compound & symmetry & system & theory & remark & result \\
\hline
Y3Sb2Se & P-3m1 & - & DFT-PBEsol & - & formation energy -1.43 eV per atom \\
Zr$_2$CoGa(010) slab & P2$_1$/m & 5.6-Å-thick slab & DFT-PBEsol & - & electronic density of states near the Fermi level (within about 0.2 eV) 1.172 states/eV per atom \\
CoCl$_3$ & P-31m & two-dimensional crystal, 3-layer & r²SCAN+rVV10 & - & cleavage energy E$_{cl}$ 0.23 J m⁻² \\
V$_2$RhC(11-20) slab & P6$_3$/mmc & 7.1-Å-thick slab & DFT-HSE06 & - & E$_{vac}$ − E$_F$ 3.80 eV \\
A15 Nb$_3$Au & - & - & DFT-r2SCAN & doubtful: the average over energy may be far from the value at the Fermi level itself, and can even change the other way & electronic density of states near the Fermi level (within about 0.4 eV) 1.141 states/eV per atom \\
Cs$_2$InBr$_5$ & I4mm & - & PET-OMat-S+D3(BJ) (machine-learned potential) & - & formation energy -1.63 eV per atom \\
WMo$_2$Cr & P4/mmm & Fe-on-Mo substitution (FeMo), substituted fraction x = 1/16 & DFT-r2SCAN & doubtful: the cells may be in different spin or electronic states, so their differences needn't come from the stated change & average nearest-neighbor distance at the 14-coordinate dopant site 2.840 angstrom; per-atom volume change ΔV/V$_0$ -0.366 % \\
VCoGe(100) slab & Pnma & 8.9-Å-thick slab & BEEF-vdW & - & electronic density of states near the Fermi level (within about 0.2 eV) 0.645 states/eV per atom \\